Computed values

* layered perovskite La$_{2}$Ti$_{2}$O$_{7}$ (space group P2$_{1}$), vanadium-on-Ti substitution: the study of a defect (r²SCAN, against HSE06's band edges) defect formation energy E$_{f}$ (E$_{F}$ at midgap, most favorable chemical potentials) -0.38 eV
* ordered Hg$_{0.5}$Cd$_{0.5}$Te (space group I$\bar{4}$2d): r²SCAN+rVV10 G-modulus 13 GPa, E-modulus 36 GPa
* BaLa$_{4}$O$_{6}$ (space group Cmcm): r2SCAN meta-GGA mean atomic volume 17.9 A^3/atom
* SrSbO$_{3}$ (space group P2$_{1}$/c): HSE06 hybrid DFT theoretical VBM–CBM gap 2.01 eV
* (001) ordered CsSe$_{0.5}$S$_{0.5}$ surface (space group Imm2): r2SCAN meta-GGA γ$_{surf}$ 0.14 J/m²
* Cs$_{3}$Mn$_{2}$Cl$_{8}$ (space group R$\bar{3}$m): r²SCAN+U+rVV10 crystal density 3.16 g/cc, formation energy with respect to competing phases 87 meV atom⁻¹, N(E$_{F}$) 0.70 per eV per atom
* Ba$_{2}$PtSn$_{6}$ (space group P$\bar{3}$m1): r²SCAN+rVV10 G-modulus 25 GPa, E-modulus 62 GPa
* Sr2SnO4 (space group Pbam), (011) surface: r2SCAN meta-GGA γ$_{surf}$ 0.97 J/m²
* (0001) AuTi$_{5}$N$_{4}$ surface (space group P6$_{3}$/mmc): DFT (PBEsol) work function 4.11 eV
* Cu$_{3}$InTe$_{4}$ (space group I$\bar{4}$2m), neutral v$_\text{In}$ center: r2SCAN meta-GGA vacancy-induced Δμ$_{tot}$ 0.00 Bohr magnetons
* (101) ZrAuGa$_{2}$ surface (space group P4/mmm): DFT (PBEsol) work function 4.25 eV
* Gd4Ga2O9 (space group P21/c): r²SCAN+U ΔSCF, scaled to measurement predicted lowest Ce³⁺ 4f → 5d excitation energy 3.15 eV